Q: What does LDA give for Hf2O (P-3m1)?
A: The calculated energy gap is 0.00 eV.